First-principles data

* ordered Ta0.25Nb0.75O2 [Pmmm, No. 47]: PBEsol formation energy -2.66 eV atom⁻¹
* Mg2Hg3SeTe4 [Imm2, No. 44]: PBEsol formation energy -0.41 eV atom⁻¹
* NaKH2S2 [Pccm, No. 49]: PBE formation energy -0.73 eV atom⁻¹
* ordered Ge0.25Sn0.75O [P4mm, No. 99]: PBE+rVV10L (remark: doubtful: it includes the strain energy of another functional's geometry) formation energy -1.32 eV atom⁻¹
* YLuSi2O7 [C2, No. 5]: PBEsol formation energy -3.32 eV atom⁻¹
* BiAlO3 (bismuth aluminum oxide) [R3m, No. 160]: LDA (remark: doubtful: it includes the strain energy of another functional's geometry) formation energy -2.57 eV atom⁻¹
* Os6Al2C (osmium aluminum carbide) [P4/mmm, No. 123]: PBEsol formation energy 0.27 eV atom⁻¹
* intermetallic Co3Cu5 [P2/m, No. 10]: PBE formation energy 0.15 eV atom⁻¹
* NbWMo2S8 (niobium tungsten molybdenum sulfide) [P3m1, No. 156]: LDA (remark: doubtful: it includes the strain energy of another functional's geometry) formation energy -1.10 eV atom⁻¹
* TaZrN2 [P-6]: MACE-MPA-0 (machine-learned potential) formation energy -1.23 eV atom⁻¹
* cubic perovskite YAlO3 [Pm-3m, No. 221]: MACE-MPA-0 (machine-learned potential) formation energy -3.34 eV atom⁻¹ [experimental value: YAlO3 (perovskite, Pnma): formation enthalpy = -1813.4 kJ/mol (298 K)]
* WZrSe4 (tungsten zirconium selenide) [Pmn2_1, No. 31]: LDA formation energy -0.78 eV atom⁻¹
* CsKPb2I6 (cesium potassium lead iodide) [P4/mmm, No. 123]: PBEsol formation energy -1.10 eV atom⁻¹
* orthorhombic PdGe: PBE formation energy -0.42 eV atom⁻¹
* Cd2Mg2S3Te [P3m1, No. 156]: r2SCAN+D3(BJ) (remark: doubtful: it includes the strain energy of another functional's geometry) formation energy -1.14 eV atom⁻¹
* ordered In0.75Al0.25P [Pmmm, No. 47]: SCAN (remark: doubtful: it includes the strain energy of another functional's geometry) formation energy 0.16 eV atom⁻¹
* TlCuI3 (thallium copper iodide) [P6_3/mmc, No. 194]: PBEsol formation energy -0.41 eV atom⁻¹
* Cu2NCl [P3m1, No. 156]: AM05 formation energy 0.23 eV atom⁻¹
* CsAg2I3 (cesium silver iodide) [Cmcm, No. 63]: PBEsol formation energy -0.83 eV atom⁻¹
* HfSnO4 (hafnium tin oxide) [R-3m, No. 166]: PBE formation energy -2.37 eV atom⁻¹
* ScYN2 (scandium yttrium nitride) [P4/mmm, No. 123]: SevenNet-l3i5 (machine-learned potential) formation energy -1.75 eV atom⁻¹
* ReSSe [P-6m2, No. 187]: MACE-MPA-0 (machine-learned potential) (remark: doubtful: it includes the strain energy of another functional's geometry) formation energy -0.18 eV atom⁻¹
* NaBaHfBiO6 [P42/mmc]: SevenNet-0 (machine-learned potential) formation energy -2.26 eV atom⁻¹
* Lu6Co2In [Immm]: PBE formation energy -0.31 eV atom⁻¹
* HfSnS3Se [P3m1, No. 156]: PET-OMat-S+D3(BJ) (machine-learned potential) formation energy -1.07 eV atom⁻¹
* intermetallic LiPtAgGa [F-43m, No. 216]: PBEsol formation energy -0.43 eV atom⁻¹
* Al5P3As2 [R3m]: PET-OMat-S (machine-learned potential) formation energy -0.56 eV atom⁻¹
* ordered Sn0.1Si0.4Ge0.5 [Imm2, No. 44]: SCAN formation energy 0.06 eV atom⁻¹
* Mg2CdZnS4 [P4mm]: r2SCAN (remark: doubtful: it includes the strain energy of another functional's geometry) formation energy -1.18 eV atom⁻¹
* AlBi2FeO6 (aluminum bismuth iron oxide) [C2/m, No. 12]: vdW-DF-cx formation energy -1.77 eV atom⁻¹
* ordered Ba0.75Sr0.25Si2 [Cmmm, No. 65]: PET-OMAD-S (machine-learned potential) formation energy -0.39 eV atom⁻¹
* AlB2N2P [P-6m2]: PET-OMat-S+D3(BJ) (machine-learned potential) formation energy -0.18 eV atom⁻¹